Computed values

Q: What does HSE give for V_O defect in the interface region of a-Al2O3 on a-InGa3Zn2O8 (5.0 Å into the amorphous InGa3Zn2O8 from interface 1, at a site bonded to 2 Ga + 2 Zn) (remark: one site in one model; a metastable level; the glass itself may hold the carrier; includes a wider rearrangement of the stack; this method missed its lab check)?
A: The +1/0 CTL referenced to the VBM of amorphous InGa3Zn2O8 is 2.06 eV, the energy from the +1/0 transition level up to the amorphous InGa3Zn2O8 CBM is 0.80 eV, the +1/0 CTL referenced to the VBM of amorphous Al2O3 is 1.83 eV and the energy from the +1/0 transition level up to the amorphous Al2O3 CBM is 3.61 eV.

Task: estimate the r²SCAN result for an O vacancy with added N near the interface of amorphous HfO2 on amorphous InGa3Zn2O8 (5.8 Å into the amorphous HfO2 from interface 1) (remark: one site in one model; a metastable level in HSE06; the same calculation in HSE06 missed its lab check).
Answer: 0/-1 CTL referenced to the VBM of amorphous InGa3Zn2O8 1.67 eV